DFT results

Q: What does r2SCAN meta-GGA give for BaSrPdPtH8 (space group Cm)?
A: The mean interatomic distance between barium and its 12 nearest neighbouring atoms is 2.848 Å and the mean interatomic distance between strontium and its 12 nearest neighbouring atoms is 2.727 Å.

Q: What does r2SCAN meta-GGA give for barium calcium tungsten oxide (Ba2CaWO6) (space group C2/m, #12)?
A: The mean interatomic distance between barium and its 12 nearest neighbouring atoms is 2.980 Å.